Calculated properties

When Y2IrSi2 (P4/mbm) is calculated with r²SCAN, the ηQ(Y) is 0.76, the EFG tensor eigenvalue Vzz for Ir is 5.55 ×10²¹ V/m², the ηQ(Ir) is 0.00, the Ir quadrupolar coupling magnitude is 110 MHz and the highest Ir NQR frequency is 54.8 MHz.